DFT results

## the reaction Co(acac)2(g) + 16 N2O(g) → Co(s) + 10 CO2(g) + 7 H2(g) + 16 N2(g), acac: acetylacetonate
optB88-vdW//rev-vdW-DF2 results
remark: this method missed its lab check, putting depositions too far uphill
electronic reaction energy ΔE_r: -36.20 eV
ΔG_rxn (200 °C, each gas at 1 bar): -48.75 eV
ΔG_rxn (300 °C, each gas at 1 bar): -50.93 eV
ΔG_rxn (400 °C, each gas at 1 bar): -53.16 eV

## reaction 2 WOCl4(g) + 3 H2(g) → W(s) + WO2Cl2(g) + 6 HCl(g)
RPBE//rev-vdW-DF2 results
remark: this method missed its lab check, putting depositions too far uphill
electronic reaction energy ΔE_r: 1.45 eV
ΔG_rxn (200 °C, each gas at 1 bar): -0.07 eV
ΔG_rxn (300 °C, each gas at 1 bar): -0.38 eV
ΔG_rxn (400 °C, each gas at 1 bar): -0.69 eV

## reaction TiCpCl3(g) + 7/6 Si3H8(g) → TiSi2(s) + 3/2 SiCl2(g) + 5/2 C2H4(g) + 13/6 H2(g)
rev-vdW-DF2 results
remark: this method missed its lab check, putting depositions too far uphill
electronic reaction energy ΔE_r: 2.18 eV
ΔG_rxn (200 °C, each gas at 1 bar): -0.20 eV
ΔG_rxn (300 °C, each gas at 1 bar): -0.70 eV
ΔG_rxn (400 °C, each gas at 1 bar): -1.20 eV

## reaction Pt(acac)2(g) + 2 AlH3(N(CH3)3)(g) → Pt(s) + 2 AlH2(acac)(g) + 2 N(CH3)3(g) + H2(g), acac: acetylacetonate
optB88-vdW//rev-vdW-DF2 results
remark: this method missed its lab check, putting depositions too far uphill
electronic reaction energy ΔE_r: -3.68 eV
ΔG_rxn (200 °C, each gas at 1 bar): -5.23 eV
ΔG_rxn (300 °C, each gas at 1 bar): -5.52 eV
ΔG_rxn (400 °C, each gas at 1 bar): -5.81 eV

## the reaction WOCl4(g) + 3 SiH3N(CH3)2(g) → WSi2(s) + SiCl4(g) + 2 CH3NCH2(g) + HCN(g) + CO(g) + 8 H2(g)
rev-vdW-DF2 results
remark: this method missed its lab check, putting depositions too far uphill
electronic reaction energy ΔE_r: 4.13 eV
ΔG_rxn (200 °C, each gas at 1 bar): -2.25 eV
ΔG_rxn (300 °C, each gas at 1 bar): -3.33 eV
ΔG_rxn (400 °C, each gas at 1 bar): -4.43 eV

## reaction RuCl4(g) + 2 H2O(g) → Ru(s) + O2(g) + 4 HCl(g)
RPBE//rev-vdW-DF2 results
remark: this method missed its lab check, putting depositions too far uphill
electronic reaction energy ΔE_r: 3.00 eV
ΔG_rxn (200 °C, each gas at 1 bar): 1.51 eV
ΔG_rxn (300 °C, each gas at 1 bar): 1.28 eV
ΔG_rxn (400 °C, each gas at 1 bar): 1.04 eV

## reaction Ir(hfac)(CO)2(g) + CH3CH2I(g) + 3/2 H2(g) → Ir(s) + 2 CF3CHO(g) + C2H2(g) + 2 CO(g) + CH4(g) + HI(g), hfac: hexafluoroacetylacetonate
optB88-vdW//rev-vdW-DF2 results
remark: this method missed its lab check, putting depositions too far uphill
electronic reaction energy ΔE_r: 4.23 eV
ΔG_rxn (200 °C, each gas at 1 bar): 1.12 eV
ΔG_rxn (300 °C, each gas at 1 bar): 0.52 eV
ΔG_rxn (400 °C, each gas at 1 bar): -0.07 eV

## reaction 3 Rh(acac)3(g) + 4/3 Si3H8(g) → Rh3Si4(s) + 9 CH3CCH(g) + 9 CH2CO(g) + 5/6 H2(g) + 9 H2O(g), acac: acetylacetonate
r²SCAN+rVV10//rev-vdW-DF2 results
remark: this method missed its lab check, putting depositions too far uphill
electronic reaction energy ΔE_r: 24.33 eV
ΔG_rxn (200 °C, each gas at 1 bar): 4.14 eV
ΔG_rxn (300 °C, each gas at 1 bar): 0.28 eV
ΔG_rxn (400 °C, each gas at 1 bar): -3.55 eV

## deposition of HfSi2(s) from HfF4(g) and 8 SiH2I2(g), releasing 4 SiI4(g), 2 SiF2(g) and 8 H2(g)
optB88-vdW//rev-vdW-DF2 results
remark: this method missed its lab check, putting depositions too far uphill
electronic reaction energy ΔE_r: 2.49 eV
ΔG_rxn (200 °C, each gas at 1 bar): 0.15 eV
ΔG_rxn (300 °C, each gas at 1 bar): -0.27 eV
ΔG_rxn (400 °C, each gas at 1 bar): -0.71 eV

## reaction 27 HfSi(s) + Hf(CH3O)(MeCp)2(CH3)(g) → 27/2 HfSi2(s) + 1/2 HfO2(s) + 14 HfC(s) + 10 H2(g)
r²SCAN+rVV10//rev-vdW-DF2 results
remark: this method missed its lab check, putting depositions too far uphill
electronic reaction energy ΔE_r: -7.45 eV
ΔG_rxn (200 °C, each gas at 1 bar): -14.75 eV
ΔG_rxn (300 °C, each gas at 1 bar): -15.72 eV
ΔG_rxn (400 °C, each gas at 1 bar): -16.74 eV

## the reaction Hf(N(CH3)2)4(g) + 1/2 Si2H6(g) → HfSi(s) + 4 CH3NCH2(g) + 7/2 H2(g)
optB88-vdW//rev-vdW-DF2 results
remark: this method missed its lab check, putting depositions too far uphill
electronic reaction energy ΔE_r: 5.11 eV
ΔG_rxn (200 °C, each gas at 1 bar): 0.63 eV
ΔG_rxn (300 °C, each gas at 1 bar): -0.16 eV
ΔG_rxn (400 °C, each gas at 1 bar): -0.95 eV

## reaction Sc(acac)3(g) + SiH3Cl(g) → ScSi(s) + 9/4 CH3C(O)CHCCH2(g) + 15/4 CO(g) + 19/4 H2(g) + HCl(g), acac: acetylacetonate
r²SCAN+rVV10//rev-vdW-DF2 results
remark: this method missed its lab check, putting depositions too far uphill
electronic reaction energy ΔE_r: 16.73 eV
ΔG_rxn (200 °C, each gas at 1 bar): 8.51 eV
ΔG_rxn (300 °C, each gas at 1 bar): 7.06 eV
ΔG_rxn (400 °C, each gas at 1 bar): 5.62 eV